DFT results

Ge2SbSe3 (#2), neutral Ge vacancy (3-fold site), vs. pure elements, 36 atoms/cell by DFT-HSE06 (remark: doubtful: it includes the strain energy of another functional's geometry) → ΔEf 0.96 eV
Ga5PAs2Sb2 (#8) by PBEsol+D3(BJ) → computed minimum vertical band gap 0.147 eV
VRu3 (#194), (10-10) surface, 14.0 Å thick film by mBEEF → density of electronic states g(E) within roughly 0.2 eV on either side of the Fermi level 1.237 states/eV per atom
CaZnIn (P31m) by DFT (LDA) → density of electronic states g(E) within roughly 0.4 eV on either side of the Fermi level 0.596 states/eV per atom
Ni5Si (#65), (010) surface, 5.1 Å thick film by DFT-PBEsol → workfunction 5.03 eV
nickel sulfarsenide (#198), neutral Ni-on-As antisite defect, periodic cell with 24 atoms by PBEsol+DMFT → maximum long-time d-shell magnetic moment in the paramagnetic phase 0.553 Bohr magnetons, maximum short-time (τ = 0) d-shell moment 1.063 Bohr magnetons
BaLa2SnO6 (#14), (001) surface, 8.7 Å thick film by DFT-HSE06 → computed E_gap 3.77 eV
Cd2Zn5Te7 (#160), neutral Zn vacancy (site 5 of 5), vs. pure elements, 42 atoms/cell by rev-vdW-DF2 (remark: doubtful: it includes the strain energy of another functional's geometry) → ΔEf 2.16 eV
ordered AlP0.625Sb0.375 (#38), Si atom occupying a P lattice site (site 1 of 4), 1/20 substitution by DFT-HSE06 → computed energy gap between occupied and unoccupied states 0.000 eV
Sn3Se4 (#166) by r²SCAN+rVV10 → ΔEf -0.42 eV/atom
Sr3IrO6 (#14), neutral O vacancy (site 1 of 3), periodic cell with 40 atoms by DFT-r2SCAN (remark: not the ground state) → net spin magnetic moment per cell 10 Bohr magnetons, largest local magnetic moment (spin contribution) 1.333 Bohr magnetons
Zr4AuIn3 (#123) by rev-vdW-DF2 → density of electronic states g(E) within roughly 0.4 eV on either side of the Fermi level 0.677 states/eV per atom
Pt2Ni3Al5 (#123), (101) surface, 5.8 Å thick film by DFT-HSE06 (remark: doubtful: it includes the strain energy of another functional's geometry) → γ_surf 2.06 J/m2
ordered AlAs0.5Sb0.5 (#166), (010) surface, 9.5 Å thick film by PET-OMat-S (machine-learned potential) → γ_surf 0.56 J/m2
TaMnFeSn (F-43m), neutral Mn vacancy, 32-atom cell by DFT-PBEsol (remark: doubtful: the moment doesn't fit the electron count, so bands are partly filled on this k-mesh) → net spin magnetic moment per cell 0.776 Bohr magnetons, largest local magnetic moment (spin contribution) 0.199 Bohr magnetons
RhNiP (#129), (100) surface, 5.2 Å thick film by BEEF-vdW → conduction band minimum below the vacuum level 5.13 eV